Si3C (R3m), at 10 GPa
functional: PBEsol
atomic volume: 13.1 A^3/atom

ZnSiN2 (No. 160)
functional: PET-MAD-S 1.6+D3(BJ) (machine-learned potential)
atomic volume: 10.3 A^3/atom

15R-SiC (R3m), +1% uniaxial strain along [0001]
functional: GFN1-xTB (tight binding)
calculated energy band gap: 2.27 eV
lab value: unstrained SiC (15R, R3m): band gap = 3.0 eV (indirect)

Ba2CaWO6 (Fm-3m)
functional: PBEsol
formation energy: -2.89 eV per atom

CoCrBi2O6 (No. 99)
functional: PBEsol
net magnetization: 0.30 μB per atom

α-MnTe, -1.5% strain applied along the [0001] axis
functional: PW91
net magnetization: 0.00 μB per atom

rock-salt ZrC (No. 225)
functional: RPBE
formation energy: -0.95 eV per atom
lab value: formation enthalpy = -48.5 kcal/mol, or -1.05 eV/atom (298 K)

SnSi3O8 (C2)
functional: rSCAN
calculated smallest direct gap: 4.256 eV